compound & space group & system & functional & remark & result \\
\hline
LiAlSe2O8 & C2/m & - & r2SCAN+D3(BJ) & - & ⟨ε_∞⟩ 2.901; directionally averaged long-wavelength refractive index 1.703 \\
GeS₂Se₆Sn₃ & P3m1 & [1-100] axis strained uniaxially by -2.4% & HSE06+D3(BJ) & - & calculated band gap E_g 0.47 eV \\
C₃Ca₃Se & P-6m2 & -2.25% uniaxial deformation along [0001], cell otherwise fixed & r²SCAN & without LO-TO splitting & highest phonon wavenumber at q = 0 (without LO–TO splitting) 1748 cm⁻¹ \\
Mo₂P₃ & P-6m2 & (0001) biaxial strain, ε = +1.5% & HISS & without LO-TO splitting & highest phonon wavenumber at q = 0 (without LO–TO splitting) 606 cm⁻¹ \\
Al₃As₂P & Pmm2 & - & GGA-PBEsol & - & heat of formation -0.48 eV per atom \\
Ti4AuIn3 & P4/mmm & - & vdW-DF2 & - & electronic DOS in a window of about ±0.2 eV centered on the Fermi energy 1.022 states/eV per atom \\
Mo₂NiRu & I4/mmm & - & revTPSS & - & mean atomic volume 13.7 Å^3/atom \\
SrYZn₂ & Fm-3m & - & PET-OMat-S (machine-learned potential) & without LO-TO splitting & highest phonon wavenumber at q = 0 (without LO–TO splitting) 142 cm⁻¹ \\
Al₂Se₂Te & I4₁md & [100] axis strained uniaxially by -3% & r²SCAN & - & min. optical phonon freq. at Γ (imag. as negative) 51.60 cm⁻¹; ⟨ε_∞⟩ 5.412; directionally averaged long-wavelength refractive index 2.326 \\
Au₂GeZn & Fm-3m & - & SOGGA & without LO-TO splitting & highest phonon wavenumber at q = 0 (without LO–TO splitting) 122 cm⁻¹ \\
WC-type tungsten mononitride & - & (10-10) biaxial strain, ε = -1% & r2SCAN+SOC & - & electronic DOS in a window of about ±0.2 eV centered on the Fermi energy 0.499 states/eV per atom; ⟨v_F⟩ 6.946 10⁵ m/s \\
WRuCoNi & Pmmm & +1% biaxial strain in the (001) plane & r2SCAN+rVV10 & - & electronic DOS in a window of about ±0.2 eV centered on the Fermi energy 0.625 states/eV per atom; ⟨v_F⟩ 3.581 10⁵ m/s; DOS spin polarization near E_F 23.19 %; highest spin magnetic moment among all atomic sites 1.227 Bohr magnetons; energy difference ΔE with respect to the unstrained lattice 3.592 meV per atom; ⟨σ_∥⟩ (tension positive) 4.221 GPa \\
Hf₂OSn₂ & P4/mmm & - & GGA-PBEsol & - & heat of formation -0.77 eV per atom \\
CuNb & P6₃/mmc & - & PET-MAD-S 1.6 (machine-learned potential) & doubtful: it relaxed to a cell whose proportions differ from the given one's by over 8%; without LO-TO splitting & highest phonon wavenumber at q = 0 (without LO–TO splitting) 239 cm⁻¹ \\
CsLiMgTe2 & I-4m2 & - & PET-MAD-S 1.6+D3(BJ) (machine-learned potential) & without LO-TO splitting & highest phonon wavenumber at q = 0 (without LO–TO splitting) 319 cm⁻¹ \\
PtRh₅ & P4/mmm & fixed Pd₅Pt cell & DFT-LDA & - & calculated band gap E_g 0.00 eV \\